Calculated properties

TaSnSSe3 [P3m1], Cl substituting for S, 1 in 4; rev-vdW-DF2 (remark: doubtful: the average over energy may be far from the value at the Fermi level itself, and can even change the other way); density of states within about 0.4 eV of the Fermi level 0.351 states/eV per atom
Ba₂Ag₄Sn₃Bi [No. 115]; mBEEF; density of states within about 0.4 eV of the Fermi level 0.439 states/eV per atom